Relaxed structures from a DFT study of the reaction SiHCl3* → SiHCl2* + Cl* on Si-terminated tetragonal MoSi2(112) precovered with 16.9 Si per nm²

They can include metastable forms and reference structures, such as a clean host or a free molecule. Learned potentials proposed many of the starting structures, and made any amorphous part.

A slab (Mo24Si81), relaxed in rev-vdW-DF2 with the first 48 atoms held:
105
Lattice="12.8556 0 0 -3.222 9.6417 0 0 0 27.5" pbc="T T F"
Si 3.178 3.18 6
Si 9.606 3.18 6
Si -0.039 6.394 6
Si 6.389 6.394 6
Si 3.172 9.608 6
Si 9.6 9.608 6
Si 5.609 2.397 6.673
Si 12.036 2.397 6.673
Si 2.392 5.611 6.673
Si 8.82 5.611 6.673
Si -0.825 8.825 6.673
Si 5.603 8.825 6.673
Mo 1.581 1.583 7.321
Mo 8.009 1.583 7.321
Mo 4.793 4.797 7.321
Mo 11.22 4.797 7.321
Mo 1.576 8.011 7.321
Mo 8.004 8.011 7.321
Si 3.982 0.769 7.968
Si 10.41 0.769 7.968
Si 0.765 3.983 7.968
Si 7.193 3.983 7.968
Si 3.977 7.197 7.968
Si 10.404 7.197 7.968
Si 3.196 3.199 8.641
Si 9.624 3.199 8.641
Si -0.02 6.413 8.641
Si 6.407 6.413 8.641
Si 3.191 9.627 8.641
Si 9.619 9.627 8.641
Mo 5.597 2.385 9.289
Mo 12.024 2.385 9.289
Mo 2.38 5.599 9.289
Mo 8.808 5.599 9.289
Mo -0.836 8.813 9.289
Mo 5.591 8.813 9.289
Si 1.57 1.571 9.937
Si 7.997 1.571 9.937
Si 4.781 4.785 9.937
Si 11.209 4.785 9.937
Si 1.564 7.999 9.937
Si 7.992 7.999 9.937
Si 4 0.787 10.609
Si 10.428 0.787 10.609
Si 0.784 4.001 10.609
Si 7.212 4.001 10.609
Si 3.995 7.215 10.609
Si 10.423 7.215 10.609
Mo 3.176 3.188 11.289
Mo 9.601 3.183 11.29
Mo -0.021 6.385 11.291
Mo 6.415 6.421 11.295
Mo 3.169 9.629 11.268
Mo 9.626 9.635 11.317
Si 5.578 2.417 11.886
Si 12.017 2.41 11.909
Si 2.374 5.589 11.915
Si -0.824 8.794 11.92
Si 5.602 8.818 11.93
Si 8.816 5.59 12.008
Si 1.627 7.984 12.401
Si 1.629 1.592 12.522
Si 8.013 8.085 12.512
Si 8.002 1.606 12.59
Si 4.77 4.826 12.601
Si 11.133 4.784 12.736
Mo 10.408 0.831 13.241
Mo 7.092 3.991 13.232
Mo 3.973 7.248 13.168
Mo 4.057 0.716 13.269
Mo 0.802 3.945 13.314
Mo -2.352 7.268 13.259
Si 0.024 6.369 13.845
Si 6.622 6.432 13.805
Si 3.219 9.618 13.757
Si 3.204 3.141 13.866
Si 9.421 3.165 13.885
Si 9.599 9.614 13.887
Si 5.923 2.174 14.648
Si 11.609 2.993 14.586
Si 2.89 5.365 14.561
Si -0.901 9.041 14.624
Si 5.363 9.379 14.687
Si 1.506 8.12 14.804
Si 8.652 7.343 15.02
Si 1.111 2.003 15.132
Si 5.948 4.675 15.494
Si 11.033 0.028 15.615
Si 5.035 6.951 15.603
Si 3.42 1.536 15.74
Si -1.69 6.463 15.703
Si 8.113 3.766 15.875
Si 0.397 4.936 15.87
Si 2.928 7.645 16.664
Si 6.753 2.097 16.918
Si 11.587 3.605 16.935
Si -0.607 8.324 16.887
Si -0.44 1.413 16.954
Si 4.591 3.286 16.959
Si 9.711 5.079 17.003
Si 2.514 5.277 16.952
Si 6.415 8.309 16.998
Si 4.356 9.536 16.979
Si 8.551 7.131 17.455
Si -2.761 8.947 17.451
